{"compound": "4H-silicon carbide", "space_group": "No. 186", "system": "Ni interstitial, 4H polytype, charge +1, spin 1/2, about Cs symmetry, nucleus: C with 4 Si at 1.85 to 2.00 Å and 1 Ni at 1.95 Å, 1.95 Å from the atom with the most spin, mean of 2 alike", "method": "DD-PBE0 on HSE06 geometries", "¹³C isotropic hyperfine parameter a_iso [MHz]": 3.25, "anisotropic ¹³C HFC A_aniso (A∥ = A_iso + 2A_aniso) [MHz]": 6.76, "site spin magnetisation (Voronoi-cell integration) [electrons]": 0.051}